Formula, Functional, Remark, Activation barrier from the separately adsorbed reactants [eV]
the reaction CH3OH* + F* → CH3O* + HF* on Ru(0001), rev-vdW-DF2, this method missed its lab check; a lower minimum lies just before the saddle, 0.19
the reaction MoO2I2* + Al* → MoO2I* + AlI* on Mo(321), r2SCAN+rVV10//rev-vdW-DF2, the same calculation in rev-vdW-DF2 missed its lab check, 0.48